r2SCAN on r2SCAN+rVV10 geometries run on unsupported 6-cation-layer ZrO2 (-111) slab cleaved from the monoclinic P21/c phase, with 2 H2O taken up on each face, doped with 1 Si for Zr per 44 Å² cell, dopants in the middle layers (remark: not checked against measurements) finished: Si incorporation energy with uptake of α-cristobalite SiO2 and release of monoclinic ZrO2 = 2.120 eV per Si
r2SCAN+rVV10 run on unsupported (0001) film of hexagonal (P-3m1) La2O3, 6 cation layers thick, indexed on a 3.9 × 3.9 × 6.1 Å cell, 2×2 cell, bare, doped with 1 Si for La and 1 N for O per 53 Å² cell, dopants in the middle layers (remark: not checked against measurements) finished: solution energy (taking up α-cristobalite and NH3 and giving off hexagonal La2O3 and H2O) = 3.427 eV per Si, absolute difference in vacuum-level step between the doped and undoped films = 0.31 eV